monoclinic GeN2S2O8F6 [P21/c]; rev-vdW-DF2; energy of formation -1.34 eV/atom